Computed values

According to r2SCAN+U, Fe3TiO6 in C2/m has an E_f of -1.98 eV/atom.
According to r2SCAN+rVV10, orthorhombic ZnBaSi3 in Pnma, orthorhombic has an E_f of -0.31 eV/atom.
According to r2SCAN+rVV10, tetragonal In3P2 in P-4m2, tetragonal has an E_f of -0.22 eV/atom.
According to r2SCAN, orthorhombic Ge2ON2 in Pnma, orthorhombic has an E_f of -0.14 eV/atom.
According to r2SCAN+rVV10, Ni3GeS5 in R-3m has an E_f of -0.46 eV/atom.
At the r2SCAN level, hexagonal AlFe2C in P63/mmc, hexagonal shows an E_f of 0.04 eV/atom.
At the r2SCAN+rVV10 level, trigonal calcium arsenide (Ca3As2) in P-3m1, trigonal shows an E_f of -1.36 eV/atom.
According to r2SCAN+U, Cu2Ni5O8 in I4/m has an E_f of -1.02 eV/atom.
According to r2SCAN+rVV10, monoclinic FeCuSi2N4 in Pc, monoclinic has an E_f of -0.74 eV/atom.
At the r2SCAN level, hexagonal OsTcB4 in P-6m2, hexagonal shows an E_f of -0.39 eV/atom.
According to r2SCAN+U, tetragonal Cr2PbBaO5 in P4/nmm, tetragonal has an E_f of -2.13 eV/atom.
According to r2SCAN, Cu2ZnI4 in I-42m has an E_f of -0.41 eV/atom.
At the r2SCAN level, HfCrSn2 in Pmma shows an E_f of -0.12 eV/atom.
According to r2SCAN+rVV10, orthorhombic WZrSe4 in Pmmn, orthorhombic has an E_f of -0.90 eV/atom.
At the r2SCAN+rVV10 level, CuHfSnO5 in P212121 shows an E_f of -2.22 eV/atom.
According to r2SCAN, monoclinic Cu2FeMg in Cm, monoclinic has an E_f of -0.05 eV/atom.
At the r2SCAN+rVV10 level, hexagonal ScBrCl in P63mc, hexagonal shows an E_f of -2.03 eV/atom.
At the r2SCAN+rVV10 level, triclinic SbS2F6 in P-1, triclinic shows an E_f of -1.92 eV/atom.
At the r2SCAN+rVV10 level, monoclinic OsLuTm4Te4 in Cm, monoclinic shows an E_f of -1.20 eV/atom.
At the r2SCAN level, hexagonal Mn6Nb6GeSi5 in P-62m, hexagonal shows an E_f of -0.56 eV/atom.
At the r2SCAN+U level, triclinic Tc3W4MnCs4O18F6 in P1, triclinic shows an E_f of -2.31 eV/atom.
At the r2SCAN+U level, triclinic WMn2O5 in P-1, triclinic shows an E_f of -2.10 eV/atom.
According to r2SCAN, triclinic Hf2GaO4 in P-1, triclinic has an E_f of -3.16 eV/atom.
According to r2SCAN, rhombohedral ordered Ba0.5Ca0.5S in R-3m, rhombohedral has an E_f of -2.39 eV/atom.